{"formula": "surface-bound C2H5 on silicon-terminated CoSi2(111)", "xc": "rev-vdW-DF2", "net adsorbate charge (Bader partitioning of the electron density) [e]": -0.57, "work function change upon adsorption at one adsorbate per 1.12 nm² [eV]": -0.28, "highest harmonic vibrational frequency of the adsorbate [cm^-1]": 2996}
{"formula": "heavily silicon-doped GaAs (F-43m, 1.4×10²¹ dopant atoms/cm³ on 6.25% of the gallium sites)", "case": "periodic array of neutral dopants, at the undoped r2SCAN lattice, no spin-orbit coupling", "xc": "HSE06 on r²SCAN geometries", "remark": "this method missed its lab check", "calculated shift in band-gap energy when the undoped host is given as many electrons, balanced by a uniform positive background charge [eV]": -0.014}
{"formula": "the gas-phase dissociation HfH3Cl⁻ → HfH2Cl⁻ + H", "xc": "ωB97M-V//ωB97X-D3(BJ)", "remark": "not checked against measurements; spin-contaminated", "ΔE of dissociation at 0 K [eV]": 3.27}
{"formula": "aqueous SiH3-GeH3 + F⁻ reaction (Si–Ge cleavage, SiGe cluster model)", "case": "3 further explicit waters, etchant at 1 mol/L, associative path", "xc": "LC-ωPBE-D3(BJ)/SMD//B3LYP-D4", "remark": "this method missed its lab check", "Gibbs free energy of association of the separated reactants into the reactant complex at 25 °C [kJ/mol]": 36.1, "Gibbs energy of activation Δ‡G for TS1 measured from the isolated reactants (formation of the Si-F bond, 25 °C) [kJ/mol]": 62.9, "Gibbs free energy of the first intermediate (adduct) relative to the separated reactants at 25 °C [kJ/mol]": 57.1, "relative Gibbs energy ΔG of INT2 (bond cleaved, incoming group bound to the central atom, 25 °C, separated reactants as zero) [kJ/mol]": 87.6, "Gibbs free energy of intermediate 3 (bond cleaved, new group on the central atom) relative to the separated reactants at 25 °C [kJ/mol]": 84.0, "G(TS4) − G(separated reactants) for H transfer at 25 °C [kJ/mol]": 88.9}
{"formula": "amorphous Ga-Zn oxide (Ga:Zn = 1:1)", "case": "Zn atom (bonded to 4 O; 3.78 Å from the defect) at an O vacancy holding one H (charge -1; as H on metal; the missing O was bonded to 2 Ga and 2 Zn; nearest metals Ga at 1.3 Å, Zn at 1.8 Å, Zn at 2.1 Å, Zn at 3.2 Å and Zn at 3.4 Å)", "xc": "LAK on r²SCAN geometries", "remark": "such values missed their lab check; a learned potential made the glass; metals trap two of the electrons, and in HSE06 such forms are almost never as stable as charge +1", "C_Q(⁶⁷Zn) [MHz]": 17.2}
{"formula": "F-loss channel forming SiCl2Br⁻ in DEA to gaseous SiFCl2Br", "xc": "PBE0-D3(BJ)//ωB97X-D3(BJ)", "remark": "not checked against measurements", "thermodynamic threshold (T = 0 K) [eV]": 3.39}
{"formula": "La- and W-codoped o-HfO2 (Pca2₁), La at 12.5% and W at 6.25% of the cation sublattice", "case": "stress-free, one quasi-random Hf26La4W2O64 cell, uniform polarization reversal with the polar and spacer layers swapping roles", "xc": "r²SCAN+rVV10", "remark": "not checked against measurements; another path to the same state is lower", "ferroelectric switching energy barrier [meV per formula unit]": 55.3}
{"formula": "silicon (100) surface in the 2×1 reconstruction with one chlorine atom at each end of every dimer", "case": "etch step (*Si)2(*SiCl)SiCl + HF(g) → (*Si)2(*SiCl)SiF + HCl(g) (HF replacing Cl), 1.18 nm² cell", "xc": "transition-state theory on HSE06-D3(BJ)//r²SCAN+rVV10 with a CCSD(T) cluster correction", "remark": "r2SCAN+rVV10 missed its lab check on barriers", "base-10 logarithm of the reaction rate in s⁻¹ per unoccupied site, starting from the gaseous reactant at 1 Torr and 25 °C": -17.3, "base-10 logarithm of the reaction rate in s⁻¹ per unoccupied site, starting from the gaseous reactant at 1 Torr and 250 °C": -8.6, "base-10 logarithm of the reaction rate in s⁻¹ per unoccupied site, starting from the gaseous reactant at 1 Torr and 600 °C": -3.9, "base-10 logarithm of the first-order rate constant in s⁻¹ for reaction of the adsorbed reactant at 25 °C": -10.9}